DFT results

BaAc6Sb4Te2Se [I4/mmm] by r²SCAN+rVV10 → magnetization M 0.00 μB per atom
Fe14BeZn [P4/mmm] by DFT (r2SCAN) → magnetization M 2.28 μB per atom
Ag2ScIn2TaS8 [P2221] by r²SCAN+rVV10 → magnetization M 0.00 μB per atom
Sc2GaTe [P21/m] by DFT (r2SCAN) → magnetization M 0.00 μB per atom
CuIn4Nb5O20 [P2/c] by DFT (r2SCAN) → magnetization M 0.00 μB per atom
VF5 [I4] by r²SCAN+rVV10 → magnetization M 0.00 μB per atom
HfTiC2 [R-3m] by DFT (r2SCAN) → magnetization M 0.00 μB per atom
LuScO3 [P63cm] by r²SCAN0 → magnetization M 0.00 μB per atom
MnTi2O6 [Fddd] by r²SCAN+U → magnetization M 0.00 μB per atom
ScTaW2C4 [P63mc] by DFT (PBEsol) → magnetization M 0.00 μB per atom
BaSi2 [Fd-3m] by r²SCAN+rVV10 → magnetization M 0.00 μB per atom
RbNa2BiTe3 [P213] by r²SCAN+rVV10 → magnetization M 0.00 μB per atom